First-principles data

formula; space group; method; computed bandgap energy [eV]
C3Si2; I41/amd; DFT (PBEsol); 0.0